crystal & system & theory & remark & net atomic charge on the attacked Mg (Bader) [e] & q_Bader(leaving O) [e] & partial charge (Bader) on the attacking H of the molecule [e] & atoms-in-molecules (AIM) net charge of the transferred hydrogen [e] \\
\hline
amorphous-phase MgSiO₃ & reaction Mg-O + H2 → Mg-H + H-O of one molecule with one Mg-O bond, at one 2.21 Å bond picked as typical, with the attacked Mg bonded to 5 O, and the leaving O to 2 Si and 1 Mg at angles of 90° and 120° to the bond, at the transition state & r²SCAN+rVV10 & a learned potential made the glass; other bonds change too; the highest of 2 saddles & 1.64 & -1.54 & -0.69 & 0.67 \\